Computed values

We ran DD-PBE0 on HSE06 geometries on Cd substituting for Zr in monoclinic zirconia (charge -1, spin 1/2, about C1 symmetry, nucleus: Zr with 7 O at 2.10 to 2.17 Å, 2.1 Å from the atom with the most spin) (remark: this charge is never the stable one; the isotropic part lacks core polarization) and found that its axial ⁹¹Zr hyperfine coupling b (A∥ = a + 2b) is -0.40 MHz. We ran HSE06 on a Rh interstitial defect in alpha-alumina in R-3c, rhombohedral (charge +1, spin 1, about S6 symmetry, nucleus: O with 4 Al at 1.85 to 1.98 Å, 4.66 Å from the atom with the most spin, mean of 6 alike) and found that its isotropic ¹⁷O hyperfine coupling a is -1.35 MHz, its axial ¹⁷O hyperfine coupling b (A∥ = a + 2b) is -0.28 MHz, its quadrupole coupling eQVzz/h of ¹⁷O is 2.36 MHz, its field-gradient asymmetry η is 0.59, its net spin on the atom (in its Voronoi cell) is 0.003 electrons and its net p spin on the atom (in its PAW sphere) is 0.002 electrons. When the reaction Ni(C2H5)Cl* + H* → NiCl* + C2H6* on Al-terminated NiAl(100) is calculated with harmonic transition-state theory on r2SCAN+rVV10//rev-vdW-DF2 (remark: the same calculation in rev-vdW-DF2 missed its lab check on barriers), the log10 of the forward rate constant in s⁻¹ (200 °C, per site at unit coverages) is 2.2, the log10 of the forward rate constant in s⁻¹ (300 °C, per site at unit coverages) is 4.2, the log10 of the forward rate constant in s⁻¹ (400 °C, per site at unit coverages) is 5.6 and the log10 of the backward rate constant in s⁻¹ (300 °C, per site at unit coverages) is 8.4. We ran rev-vdW-DF2 on the decomposition of Al(CH<sub>3</sub>)<sub>2</sub>Cl* to Al(CH<sub>3</sub>)<sub>2</sub>* + Cl* over Al/Ir-terminated IrAl(110) in the presence of preadsorbed atomic fluorine (9.8 atoms/nm²) (1.02 nm² cell) (remark: this method missed its lab check on clean surfaces' barriers; the surface itself rearranges; the layer rearranges into a higher form than its reference, and a lower one may exist; an adsorbed state may be short-lived; it may split as it lands; the layer has a lower arrangement that the search missed; the saddle has no imaginary mode on a rigid slab; the search may have missed a lower arrangement of the layer; may include a further rebuilding of the surface) and found that its activation barrier from the adsorbed reactant is 0.06 eV. We ran r2SCAN+rVV10 on the band of the O-H stretch of hydrogen-bonded OH bonded to two Hf (one mode per cell) at the reacting site before the step O-H* + Ru(EtCp)(dmpd) → O-Ru(EtCp)* + Hdmpd (dmpd = 2,4-dimethylpentadienyl) on hydroxylated monoclinic HfO<sub>2</sub>(-111) slab carrying 2.3 bridging and 2.3 terminal OH groups per square nanometer (1.3 nm² cell) (remark: not checked against measurements) and found that its infrared intensity (per cell, field normal to the surface) is 38 km/mol. We ran r2SCAN on diffusion of the interstitial N along the coincidence interface of Al3Sc(111) with Si-terminated 3C-SiC(111) (matched at 4:13 surface cells, rotated by 13.9°, SiC strained by 4.1% and 4.1%) (remark: this method missed its lab check; an idealized interface) and found that its segregation energy from the same defect in bulk Al3Sc (negative if bound) is -1.87 eV. We ran r2SCAN on C substituting for As next to S substituting for As in zinc-blende gallium arsenide in F-43m, cubic (charge 0, Cs symmetry, local vibrational mode: the highest of 3, mainly a stretch of Ga-C) and found that its share of the mode's kinetic energy (on the defect's C) is 0.94, its share of the mode's kinetic energy (on a Ga 2.03 Å from the defect's C) is 0.04 and its angle of the motion from a ⟨111⟩ direction (for the defect's C) is 26 degrees. When an ordered monolayer of the silanetriol C6H3F5O3Si (O-H* + R-Si(OH)3 → O-Si(OH)2R* + H2O, R = pentafluorophenyl) on (0001) face of beta-Si<sub>3</sub>N<sub>4</sub> covered with 6.0 OH and 6.0 NH per nm² (2 molecules per nm², 1 per cell) is calculated with BEEF-vdW on rev-vdW-DF2 geometries (remark: this kind of calculation missed its lab check; such changes were mostly too negative; the silanes aren't cross-linked), the change in work function on coating (the step in the vacuum level, with no band bending) is -1.19 eV. We ran harmonic transition-state theory on RPBE//rev-vdW-DF2 on the reaction Pt(CH3)2(CO)2* → Pt(CH3)(CO)2* + CH3* on Si-terminated PtSi(011) (axes b < a < c) precovered with 3.8 N(CH3)2 per nm² (1.58 nm² cell) (remark: may be too fast, as any rise to the separated fragments isn't counted; the reactant is unbound in this method, so this means little) and found that its log10 of the forward rate constant in s⁻¹ (200 °C) is 8.1, its log10 of the forward rate constant in s⁻¹ (300 °C) is 9.0 and its log10 of the forward rate constant in s⁻¹ (400 °C) is 9.6. We ran rev-vdW-DF2 on a bilayer of SnSSe (Se-Sn-S from the bottom) on GaSe midway between AbbA BcA and AbbA CaB stacking (sites lettered from the bottom, anions in capitals, strained to a common lattice) (remark: not checked against measurements; sensitive to the choice of valence shells) and found that its energy relative to AbbA BcA stacking is 16.32 meV per unit cell and its interlayer spacing between the facing atomic planes is 3.269 Å. We ran LAK on r2SCAN geometries on a Zn atom (bonded to 4 O; 3.13 Å from the defect) at an O vacancy holding one H (charge +1; as H on metal; the missing O was bonded to 1 In, 1 Ga and 1 Zn; nearest metals Ga at 2.1 Å, Zn at 2.1 Å, In at 2.7 Å, Ga at 2.7 Å and Zn at 3.1 Å) in a-InGaZnO (In:Ga:Zn = 1:4:1) (remark: such values missed their lab check; a learned potential made the glass) and found that its quadrupole coupling C_Q of ⁶⁷Zn is -18.3 MHz. We ran r2SCAN on a Ga atom (bonded to 4 O and 1 H; to 4 O without the defect; 1.81 Å from the defect) at an O vacancy with one H 2.1 Å away (charge -1; as H on metal; the missing O was bonded to 3 Ga; the metals nearest to the vacant site are Ga at 1.5 Å, Ga at 1.7 Å, Ga at 2.5 Å, Ga at 3.5 Å and Zn at 3.5 Å) in amorphous Ga-Zn oxide (Ga:Zn = 5:1) (remark: such values missed their lab check; a learned potential made the glass; metals trap two of the electrons) and found that its quadrupole coupling C_Q of ⁷¹Ga is -17.5 MHz and its field-gradient asymmetry η is 0.54. We ran PBEsol ΔSCF on HSE06 geometries on a C atom (bonded to 1 H at 1.10 Å and 3 Si at 1.92 to 1.97 Å; bonded to the added H; 3.8 Å into the 4H-SiC from the interface at the Si face (0001) of 4H-SiC) at interstitial H (charge +1; 4.5 Å into the 4H-SiC from the interface at the Si face (0001) of 4H-SiC) in a stack of SiO2 on the polar faces of 4H-SiC (model 3) (remark: atoms' shifts narrowly missed their lab check; one small model of the interface) and found that its core-level C 1s binding-energy shift (relative to the mean line inside the 4H-SiC without the defect) is 1.48 eV, its initial-state part of the C 1s shift (relative to the mean line inside the 4H-SiC without the defect) is 1.47 eV and its final-state (screening) part of the C 1s shift (relative to the mean line inside the 4H-SiC without the defect) is 0.01 eV. When an O atom (bonded to 1 In and 2 Ga; 1.94 Å from the defect) at interstitial H (charge -1; as a hydroxyl; nearest metals Zn at 2.6 Å, Ga at 2.7 Å, In at 2.7 Å, In at 2.7 Å and Zn at 3.1 Å) in a-InGaZnO (In:Ga:Zn = 2:1:1) is calculated with r2SCAN (remark: such values missed their lab check; a learned potential made the glass; it may ionize in a larger cell; metals trap two of the electrons, and in HSE06 such forms are almost never as stable as charge +1), the quadrupole coupling C_Q of ¹⁷O is 5.24 MHz and the field-gradient asymmetry η is 0.23. We ran CCSD(T) with measured sublimation enthalpies and rev-vdW-DF2's formation energy of the solid on the reaction 2 Ni(PF3)4(g) + 27 [Al(CH3)2Cl]2(g) + 57/2 H2(g) → Ni2Al3(s) + 24 Al(CH3)2F(g) + 27 Al(CH3)Cl2(g) + 33 CH4(g) + 8 PH3(g) and found that its reaction enthalpy at 298 K is -3.02 eV. When near-interface O interstitial in SiO<sub>2</sub>/Si(110) (3.2 Å into the amorphous SiO2 from interface 1, bonded to 2 Si at charge 0, bonded to 1 H + 1 Si at charge -2) is calculated with HSE06 (remark: one site in one model), the net spin moment (charge state 0) is 0.00 μB, the length of the O atom's shortest bond, to Si (charge state 0) is 1.559 Å and the intrinsic atomic orbital (IAO) charge of the O atom (charge state 0) is -0.89 e. When Au substituting for In in wurtzite indium nitride (with the pure elements as reservoirs) is calculated with rev-vdW-DF2 with HSE06 band edges (remark: an unsure finite-size correction; not checked against measurements), the formation energy with Fermi level in mid gap is 3.72 eV and the most stable charge with Fermi level in mid gap is 2 e. We ran r2SCAN on a nitrogen dangling bond with three Ga neighbours plus an added F atom, near the interface of Si<sub>3</sub>N<sub>4</sub> grown on the polar faces of GaN (1.0 Å into the GaN from interface 2, the N face, (000-1), of GaN against Si3N4) (remark: one site in one model; a lower structure may be missing; the passivant doesn't stay bonded at the defect; the defect moves or rebonds away from this site; a nearby site is lower; a lower state of another sort isn't counted; its depth differs with its charge; the same calculation in HSE06 missed its lab check) and found that its transition level above valence band of GaN (0/-1) is 0.31 eV. We ran HSE06 on P on In's site next to P on In's site in zinc-blende InP in F-43m (charge +1, spin 1/2, about C1 symmetry, nucleus: P with 3 P at 2.18 to 2.26 Å, part of the defect, 2.63 Å from the atom with the most spin) (remark: this charge is never the stable one; the isotropic part lacks core polarization) and found that its isotropic ³¹P hyperfine coupling a is 1731 MHz and its axial ³¹P hyperfine coupling b (A∥ = a + 2b) is 65.2 MHz. We ran HSE06 on Ga substituting for Si next to a K interstitial defect in α-quartz silica in P3<sub>2</sub>21, trigonal (charge +1, spin 1/2, about C1 symmetry, nucleus: Ga with 4 O at 1.75 to 1.93 Å, part of the defect, 1.93 Å from the atom with the most spin) (remark: HSE06, which gave the structure, may spread the hole too far; the isotropic part lacks core polarization) and found that its principal ⁶⁹Ga hyperfine value (smallest in size) is -75.3 MHz, its principal ⁶⁹Ga hyperfine value (middle in size) is -77.2 MHz and its principal ⁶⁹Ga hyperfine value (largest in size) is -81.2 MHz. We ran rev-vdW-DF2 on Si<sub>2</sub>H<sub>6</sub>* → SiH<sub>3</sub>SiH<sub>2</sub>* + H*, Ir(111), 2.5 Me-amd nm⁻² precoverage (1.61 nm² cell, Me-amd: N,N'-dimethylacetamidinate) (remark: this method missed its lab check on clean surfaces' barriers; it may split as it lands; the saddle is mainly another motion than the bond's breaking; further bonds break past the saddle) and found that its activation barrier from the adsorbed reactant is 0.28 eV. When Au on Mg's site in MgZn7Se8 in F-43m (an ordered alloy) is calculated with r2SCAN, the distance from the Au atom to its nearest neighbour, Se (charge +1) is 2.54 Å, the displacement of the Au atom from the lattice site (charge +1) is 0.11 Å, the distance from the Au atom to its nearest neighbour, Se (charge 0) is 2.55 Å, the displacement of the Au atom from the lattice site (charge 0) is 0.07 Å, the distance from the Au atom to its nearest neighbour, Se (charge -1) is 2.54 Å and the displacement of the Au atom from the lattice site (charge -1) is 0.09 Å. When an O atom (bonded to 3 In; to 4 In without the defect; 2.51 Å from the defect) at an O vacancy holding two H (charge +2; as one H on metal and a hydroxyl; the missing O was bonded to 2 In and 1 Ga; nearest metals Ga at 1.8 Å, In at 2.0 Å, In at 2.3 Å, In at 3.2 Å and In at 3.5 Å) in a-InGaZnO (In:Ga:Zn = 10:1:1) is calculated with r2SCAN (remark: not checked against measurements; a learned potential made the glass; without the cell's charged background, about 0.2 eV higher per unit of positive charge; with the core hole its sign may differ), the initial-state O 1s binding-energy shift (relative to its element's mean in the defect-free film) is 0.19 eV and the initial-state O 1s binding-energy shift (relative to the same atom without the defect) is -0.06 eV. We ran r2SCAN+rVV10 on the etch step (*Ge)2(*GeH)Ge• + CH3F(g) → (*Ge)2(*GeH)GeF + CH3(g) (the dangling bond taking F from CH3F) on H/Ge(100)-(2×1) with H-Ge-Ge-H dimers (1.28 nm² cell) and found that its Ge-F distance at the transition state (a bond that the reaction forms) is 2.04 Å, its F-C distance at the transition state (a bond that the reaction breaks) is 1.77 Å and its lower bound on the transition state's imaginary frequency is 644 cm-1.